DFT results

Lu4ScGaAl2O12 [R3]; rev-vdW-DF2 (remark: doubtful: it includes the strain energy of another functional's geometry); energy of mixing from Lu2GaAlO6 and Lu2ScAlO6 in the R3 structure 2.146 meV/atom